When an O atom (bonded to 2 Ga and 2 Zn at 1.90 to 2.07 Å) in amorphous gallium zinc oxide with an atomic Ga:Zn ratio of 5:1 (quenched sample no. 6, free of defects) is calculated with HSE06 on r2SCAN geometries (remark: such values missed their lab check; a learned potential made the glass), the C_Q(¹⁷O) is 1.52 MHz.

When the Y–vacancy pair moving on the Al sublattice in θ-aluminum(III) oxide (C2/m) (path: the lowest for long-range travel along one line, charge -3) is calculated with HSE06 hybrid DFT (remark: a rival form or path lies close; not checked against measurements), the lowest principal component of the activation elastic dipole tensor, transition state minus the orientation average of the ground state (positive if the crystal expands) is -15.1 eV, the second-largest eigenvalue of the migration dipole tensor P_sad − ⟨Pgs⟩, ground state averaged over its orientations, positive sign for dilation is 9.4 eV and the highest principal value of the activation elastic dipole tensor (saddle point minus orientation-averaged ground state, positive for expansion) is 24.0 eV.